DFT results

Calculations on PdPt$_{5}$ (P4/mmm) with HSE06 (remark: doubtful: it includes the strain energy of another functional's geometry) yield a formation energy from the elements of -0.02 eV per atom.

With PBEsol, we obtain for Cd$_{2}$SrK$_{2}$O$_{4}$ (C2/m) a computed bandgap energy of 1.45 eV.

Calculations on Zn$_{2}$SeTe (I-42d) with Stillinger-Weber (force field) yield a Voigt–Reuss–Hill shear modulus of 31.97 GPa, an E$_{Hill}$ of 83.94 GPa, a C$_{11}$ of 106.5 GPa, a C$_{12}$ of 56.67 GPa, a C$_{13}$ of 59.15 GPa and a C$_{33}$ of 109.4 GPa.

With r²SCAN+D3(BJ), we obtain for the Fr$_{2}$Se$_{3}$ (110) surface (Cmc2$_{1}$) (19.5 Å thick) an ionization energy of 3.79 eV.